formula; functional; remark; reaction energy (each species adsorbed separately) [eV]
decomposition of adsorbed Ru(C2H5)(CO) to adsorbed Ru(C2H5) and adsorbed CO on the Ru(0001) surface; optB88-vdW//rev-vdW-DF2; this method puts whole depositions too far uphill; -0.13
reaction MoHCp2* → MoH(Cp)* + (Cp)* on Mo(110); r²SCAN+rVV10//rev-vdW-DF2; this method puts whole depositions too far uphill; -0.30